TaNi₃ (010) [Pmmn]/Cu (110) [Fm-3m], lattice match 4 was studied in r2SCAN+rVV10, where its work of separation equals 4.12 J/m², its shortest distance across equals 2.28 Å and its contact potential equals 0.305 eV. Within r2SCAN+rVV10, Ti₅Si₃ (0001) [P6₃/mcm]/Nb₃Au (111) [Pm-3n] is found to have a work of separation of 4.50 J/m², a shortest distance across of 2.52 Å and a contact potential of 0.425 eV. Within r2SCAN+rVV10, PrCd (110) [Pm-3m]/AlSb (110) [F-43m] (remark: this method failed a lab check: work of separation) is found to have a work of separation of 1.54 J/m². F-43m InAs(110) on P21/m PbTi3O7(100) was studied in r2SCAN+rVV10, where its work of separation equals 0.362 J/m², its shortest distance across equals 1.81 Å and its interface dipole equals 0.949 eV. Fe₂B (001) [I4/mcm]/TaC (100) [Fm-3m] was studied in r2SCAN+rVV10, where its work of separation equals 3.08 J/m², its shortest distance across equals 1.78 Å and its contact potential equals 1.74 eV. Ni (100) [Fm-3m]/ZrO₂ (001) [P4₂/nmc] was studied in r2SCAN+rVV10 (remark: this method failed a lab check: work of separation), where its work of separation equals 2.08 J/m². P213 ZrOS(100) on Fm-3m CaS(100) was studied in r2SCAN+rVV10, where its work of separation equals 1.38 J/m², its shortest distance across equals 2.41 Å and its interface dipole equals -0.0580 eV. Within r2SCAN+rVV10, Pt (100) [Fm-3m]/MgSe (100) [Fm-3m], lattice match 2 (remark: this method failed a lab check: work of separation) is found to have a work of separation of 1.78 J/m². Within r2SCAN+rVV10, Mo₂GaC (0001) [P6₃/mmc]/CuAlTe₂ (103) [I-42d] (remark: this method failed a lab check: work of separation) is found to have a work of separation of 2.81 J/m². Within r2SCAN+rVV10, RuIn₃ (100) [P4₂/mnm]/La₂SiO₅ (100) [P2₁/c] is found to have a work of separation of 1.02 J/m², a shortest distance across of 2.17 Å and an interface dipole of 2.26 eV. Co (100) [Fm-3m]/CuInS₂ (103) [I-42d] was studied in r2SCAN+rVV10 (remark: this method failed a lab check: work of separation), where its work of separation equals 2.09 J/m². Within r2SCAN+rVV10, Th (100) [Fm-3m]/Nb₄N₅ (001) [I4/m] is found to have a work of separation of 2.83 J/m², a shortest distance across of 2.44 Å and a contact potential of 0.614 eV.